First-principles data

Q: What does r²SCAN give for NaCaIrH6 (#131)?
A: The energy relative to the F-43m ordering is 6.565 meV per atom.

Task: estimate the PBEsol result for AgSnBi (#131) (remark: doubtful).
Answer: energy relative to the F-43m ordering -13.33 meV per atom

Task: estimate the OFR2 result for TiFeCoSi (P42/mmc) (remark: doubtful: it includes the strain energy of another functional's geometry).
Answer: energy relative to the F-43m ordering 125.8 meV per atom

Task: estimate the MACE-MPA-0 (machine-learned potential) result for MgScRhPt (P42/mmc).
Answer: energy relative to the F-43m ordering 15.81 meV per atom

Q: What does r2SCAN+SOC give for NaBaCdSb (#215) (remark: doubtful: it includes the strain energy of another functional's geometry)?
A: The energy relative to the F-43m ordering is 108.6 meV per atom.

Q: What does MACE-MPA-0 (machine-learned potential) give for MgMnCoPt (#131)?
A: The energy relative to the F-43m ordering is 24.16 meV per atom.

Task: estimate the SCAN result for Sc6AlGaO (#129) (remark: doubtful: it includes the strain energy of another functional's geometry).
Answer: energy relative to the F-43m ordering -0.100 meV per atom

Q: What does PBEsol give for MgScCuZn (#131) (remark: doubtful)?
A: The energy relative to the F-43m ordering is 75.22 meV per atom.

Q: What does BEEF-vdW give for HfCoPdIn (#215) (remark: doubtful: it includes the strain energy of another functional's geometry)?
A: The energy relative to the F-43m ordering is -42.68 meV per atom.

Task: estimate the PET-OMat-S (machine-learned potential) result for TiMnIrRu (#131).
Answer: energy relative to the F-43m ordering -22.23 meV per atom

Task: estimate the MACE-MPA-0 (machine-learned potential) result for ZrRuCoGe (#131).
Answer: energy relative to the F-43m ordering 0.768 meV per atom

Task: estimate the LDA result for MoMnAs (#215) (remark: doubtful: it includes the strain energy of another functional's geometry).
Answer: energy relative to the F-43m ordering 248.3 meV per atom

Q: What does WC give for TiCoNiAl (#93) (remark: doubtful: it includes the strain energy of another functional's geometry)?
A: The energy relative to the F-43m ordering is 79.82 meV per atom.

Q: What does RPA@r2SCAN give for NiAuCuIn (P42/mmc)?
A: The energy relative to the F-43m ordering is 2.687 meV per atom.

Q: What does MACE-MPA-0 (machine-learned potential) give for NaSrHfNbO6 (P42/mmc)?
A: The energy relative to the F-43m ordering is 6.350 meV per atom.

Q: What does BEEF-vdW give for PdAgZnAl (#129) (remark: doubtful: it includes the strain energy of another functional's geometry)?
A: The energy relative to the F-43m ordering is -17.43 meV per atom.

Task: estimate the r2SCAN+SOC result for NaPrRuH6 (#129) (remark: doubtful: it includes the strain energy of another functional's geometry).
Answer: energy relative to the F-43m ordering 45.18 meV per atom

Q: What does MACE-MPA-0 (machine-learned potential) give for MgLaYAl (#129)?
A: The energy relative to the F-43m ordering is 15.89 meV per atom.

Q: What does r²SCAN give for MgZrIrCo (#129) (remark: doubtful)?
A: The energy relative to the F-43m ordering is -13.64 meV per atom.

Q: What does revTPSS give for AuSnSb (P-43m) (remark: doubtful: it includes the strain energy of another functional's geometry)?
A: The energy relative to the F-43m ordering is 2.614 meV per atom.

Task: estimate the AM05 result for BaSrHgGe (P-43m) (remark: doubtful: it includes the strain energy of another functional's geometry).
Answer: energy relative to the F-43m ordering 117.3 meV per atom

Q: What does HSE06 give for HfPdAgAl (#215) (remark: doubtful: it includes the strain energy of another functional's geometry)?
A: The energy relative to the F-43m ordering is -4.217 meV per atom.

Q: What does PET-MAD-S 1.6 (machine-learned potential) give for TaIrGe (#129)?
A: The energy relative to the F-43m ordering is 345.9 meV per atom.

Task: estimate the PET-OMat-S (machine-learned potential) result for LiNbIrAl (#129).
Answer: energy relative to the F-43m ordering 193.6 meV per atom